Simulation summary

We ran HSE03 on ordered Sr₀.₅Ca₀.₅N₂ in No. 5 (+2% [010] uniaxial strain) (remark: without LO-TO splitting) and found that its highest zone-center phonon is 1658 cm-1.

We ran HSE03 on TaCo₂B₂ in No. 139 (ε_biax = -2.25% in the (110) plane, all other strains zero) and found that its lowest optical phonon at the zone centre (negative if imaginary) is 167.1 cm⁻¹.

We ran PBE0 on tetragonal zircon BiVO₄ in No. 141 (+1.6% [100] uniaxial strain) and found that its computed smallest direct gap is 4.676 eV, its energy relative to the unstrained cell is 1.712 meV/atom and its uniaxial stress, positive in tension is 2.299 GPa.

When GaAlBP3 in P3m1 is calculated with PET-MAD-S 1.6 (machine-learned potential), the bulk modulus is 98 GPa.

We ran PBEsol+SOC on Ti₃RhPt₂ in No. 123 and found that its density of states within about 0.2 eV of the Fermi level is 1.086 states/eV per atom.

When Nb2ZnGa5 in Cmmm is calculated with DFT-HSE06, the computed band gap is 0.0 eV.

When Ti₂Fe in No. 63 is calculated with r²SCAN+SOC, the density of states within about 0.2 eV of the Fermi level is 0.683 states/eV per atom.

When TaWGeSi3 in P4mm (-0.8% biaxial strain in the (100) plane) is calculated with DFT-r2SCAN, the lattice constant c is 8.001 Å, the density is 10.16 g/cm³, the mean distance to the nearest neighbour is 2.627 Å, the shortest distance from Ta to its first shell of neighbours is 2.655 Å, the longest distance from Ta to its first shell of neighbours is 2.710 Å and the strain normal to the (100) plane is 0.636 %.

When Ti₂V in No. 164 is calculated with DFT-PBEsol, the lowest optical phonon at the zone centre (negative if imaginary) is -88.53 cm⁻¹.

When Ce₄Mn₄SiGe₃ in No. 107 is calculated with DFT-r2SCAN (remark: without LO-TO splitting), the highest zone-center phonon is 348 cm-1.

When ordered Mg₀.₅Hg₀.₅Se in No. 166 is calculated with DFT-PBEsol, the volume is 28 Å³/atom.

We ran HISS on MoNb₂N₃ in No. 8 and found that its density of states within about 0.2 eV of the Fermi level is 0.286 states/eV per atom.

We ran HSE12s on PtAl₄Sn in No. 123 and found that its computed band gap is 0.0 eV.

We ran DFT-PBEsol on YTeF in No. 166 (remark: without LO-TO splitting) and found that its highest zone-center phonon is 408 cm-1.

When BaGaInS₄ in No. 125 (using the SrGaInS₄ cell parameters) is calculated with AM05, the computed band gap is 2.3 eV.

We ran AM05 on CoNi3Al2 in P2/m and found that its density of states within about 0.2 eV of the Fermi level is 0.910 states/eV per atom, its spin polarisation near the Fermi level is -39.97 % and its largest spin moment on one atom is 1.390 μB.

We ran PET-OMAD-S (machine-learned potential) on CaRuZn in No. 74 and found that its shear modulus (Hill average) is 46.68 GPa, its Young's modulus (Hill average) is 121.3 GPa, its Poisson's ratio (Hill average) is 0.299, its longitudinal speed of sound in a polycrystal is 4.993 km/s, its transverse speed of sound in a polycrystal is 2.675 km/s and its elastic Debye temperature is 342.4 K.

We ran BLYP on La2PtPdP2 in P-6m2 (+2% biaxial strain in the (0001) plane) and found that its lowest optical phonon at the zone centre (negative if imaginary) is 50.53 cm⁻¹.

When C₂ClNO in No. 2 (under 3 GPa) is calculated with DD-RSH-CAM, the computed smallest direct gap is 6.671 eV.

When GaInAsSb in No. 156 (biaxially strained by -0.75% in the (11-20) plane) is calculated with PET-MAD-S 1.6 (machine-learned potential), the volume is 28 Å³/atom.

When Ir₃Si₂ in No. 12 is calculated with rev-vdW-DF2, the density of states within about 0.4 eV of the Fermi level is 0.232 states/eV per atom.

We ran DFT (LDA) on Ag2PbO2 in C2/c and found that its computed smallest direct gap is 1.561 eV.

We ran DFT-r2SCAN on Pb₂Cd₂SSe₃ in No. 6 and found that its volume is 25 Å³/atom.

We ran HSE12s on ordered YGa₀.₅Al₀.₅ in No. 123 and found that its computed band gap is 0.0 eV.

When In₄NP₃ in No. 160 (biaxially strained by +2% in the (0001) plane) is calculated with GFN1-xTB (tight binding), the energy relative to the unstrained cell is 6.801 meV/atom and the mean in-plane stress, positive in tension is 2.233 GPa.

When H₂AlBr₅ in No. 1 is calculated with r²SCAN+D3(BJ) (remark: doubtful), the hole mass (harmonic mean over directions) is 3.928 m_e.

We ran DFT-r2SCAN on Sr6AlFeO2 in Fm-3m (-0.5% uniaxial strain along [111]) (remark: doubtful: the cell isn't fully relaxed) and found that its volume is 27 Å³/atom.

We ran rVV10 on GeSn2S5Se in P3m1 and found that its shear modulus (Hill average) is 19.44 GPa, its Young's modulus (Hill average) is 49.66 GPa, its elastic constant C11 is 112.9 GPa, its elastic constant C12 is 36.50 GPa and its elastic constant C13 is 17.20 GPa.

We ran DFT-HSE06 on Lu₂RuAgC in No. 123 (remark: doubtful: it includes the strain energy of another functional's geometry) and found that its formation energy is -0.5 eV/atom.

When Mg2PtSi2 in P4/mbm is calculated with r²SCAN+SOC, the formation energy is -0.5 eV/atom.

We ran DFT-PBEsol on Y₃Fe₂Zn in No. 123 and found that its lowest optical phonon at the zone centre (negative if imaginary) is 59.22 cm⁻¹.

When TaNb₂Mo₅ in No. 139 (ε_biax = -1.5% in the (001) plane, all other strains zero) is calculated with DFT-PBEsol, the density of states within about 0.2 eV of the Fermi level is 0.521 states/eV per atom, the energy relative to the unstrained cell is 13.44 meV/atom and the mean in-plane stress, positive in tension is -9.278 GPa.